{"formula": "SrCaAlNbO6", "sg": "F-43m", "xc": "MACE-MPA-0 (machine-learned potential)", "shear modulus (Hill average) [GPa]": 87.58, "Young's modulus (Hill average) [GPa]": 223.9, "highest zone-centre vibration of the computed cell [cm⁻¹]": 826.3, "Poisson's ratio (Hill average)": 0.278, "longitudinal speed of sound in a polycrystal [km/s]": 7.726, "transverse speed of sound in a polycrystal [km/s]": 4.282}